Calculated properties

compound	space group	theory	remark	formation enthalpy [eV per atom]	expt.
Ca1 Co6 Mg2 Ni3	R3̄m	PBE	-	-0.02	-
Sr2TiPtO6	I4/m	r2SCAN	-	-2.62	-
LaAsS	Pnma	vdW-DF-C09	doubtful: it includes the strain energy of another functional's geometry	-1.88	-
Li6 Sr1 Zn4	P6̄m2	LDA	doubtful: it includes the strain energy of another functional's geometry	-0.09	-
Hf1 Pt1 Te4	P2/m	rev-vdW-DF2	-	-0.48	-
Ca2 Hf1 O6 Ta1	R3	r2SCAN	-	-3.38	-
Ge1 Rh8	I4/mmm	r2SCAN+rVV10	-	-0.06	-
Hf4Pt4BiSb3	Fmm2	rVV10	-	-0.57	-
N2 Se1 Ti2	P3̄m1	PBEsol	-	-1.42	-
Ba4 P2 S1	Fd3̄m	r2SCAN	-	-1.50	-
Co1 Ni3	I4/mmm	PET-OMat-S (machine-learned potential)	-	0.01	-
silver phosphate	P4̄3m	PBEsol	-	-1.06	Ag3PO4 (P-43n): formation enthalpy -988.31 kJ/mol
Po1 Ti1	P6₃/mmc	PBEsol	-	-0.05	-
Ba2 O6 Ru1 Zn1	Fm3̄m	WC	not the ground state; doubtful: it includes the strain energy of another functional's geometry	-1.91	-
Ag1 Al3 Ba2 Tl4	P4̄m2	BEEF-vdW	-	-0.11	-
KMgCl3	Pm-3m	r2SCAN	-	-2.20	-
Ag3 Al2 La1	P6/mmm	PBEsol	-	-0.30	-
Cs1 I4 Mg1 Rb1	Cmcm	r2SCAN+rVV10	doubtful: it includes the strain energy of another functional's geometry	-1.73	-
Ag2 Cr1	Cmcm	r2SCAN	not the ground state	0.25	-
Hf2 Mo3	R3̄m	HSE06	-	-0.02	-
In6 N2 P3 Sb1	Pm	r2SCAN	-	-0.10	-
Ca1 Pb2 Se3	I4/mmm	HSE06	-	-1.14	-
Fe1 Na1 S2	I4̄2d	r2SCAN	-	-0.91	-
C₁₆H₄F₆P₂Te₂	P1̄	rVV10	-	-0.28	-